Calculated properties

crystal  system  functional  remark  thermochemical threshold Eth(0 K) [eV]
gas-phase ion-pair formation e⁻ + InMe3(thf) → InMe3⁻ + THF⁺ + e⁻  thf: tetrahydrofuran  ωB97M-V//ωB97X-D3(BJ)  not checked against measurements  9.62
the gas-phase ion-pair formation e⁻ + SbEt2 → SbEt⁻ + C2H5⁺ + e⁻  -  PBE0-D3(BJ)//ωB97X-D3(BJ)  not checked against measurements  9.23
electron-induced loss of a singly charged hydrogen cation from gas-phase InHCl leaving neutral InCl and 2 free electrons  -  ωB97M-V//ωB97X-D3(BJ)  not checked against measurements  14.26
gas-phase electron-impact dissociative ionization e + CFI → CF⁺ + I + 2e  -  B2GP-PLYP-D3(BJ)//ωB97X-D3(BJ)  this method's mean absolute error is over its lab check's limit  11.07
gas-phase dissociative electron attachment e⁻ + PtMe(cod) → Pt(cod) + CH3⁻  cod: 1,5-cyclooctadiene  r2SCAN-D4//ωB97X-D3(BJ)  not checked against measurements  2.87
the gas-phase dissociative electron attachment e⁻ + PO2F → POF + O⁻  -  PBE0-D3(BJ)//ωB97X-D3(BJ)  not checked against measurements  3.30
gas-phase ion-pair formation e⁻ + GaCl3(NCMe) → GaCl2(NCMe)⁺ + Cl⁻ + e⁻  NCMe: acetonitrile  PBE0-D3(BJ)//ωB97X-D3(BJ)  not checked against measurements  7.16
gas-phase dissociative ionization e⁻ + AsH2(OiPr) → AsH(OiPr)⁺ + H + 2 e⁻  -  PBE0-D3(BJ)//ωB97X-D3(BJ)  not checked against measurements  10.55
dissociative electron capture by gaseous GeBr2I to give GeBrI⁻ and atomic bromine  -  CCSD(T)//ωB97X-D3(BJ)  not checked against measurements  -0.25
gas-phase dissociative ionization e⁻ + HfCl(NMe2) → HfCl⁺ + NMe2 + 2 e⁻  -  ωB97M-V//ωB97X-D3(BJ)  not checked against measurements; the spin-orbit correction may lower a closed shell slightly too much; spin-contaminated  11.02
gas-phase dissociative ionization e⁻ + AlCl(NHMe) → AlCl⁺ + NHMe + 2 e⁻  -  r2SCAN-D4//ωB97X-D3(BJ)  not checked against measurements  11.28
the gas-phase dissociative electron attachment e⁻ + Mo(OH)2 → Mo(OH)⁻ + OH  -  PBE0-D3(BJ)//ωB97X-D3(BJ)  not checked against measurements  3.65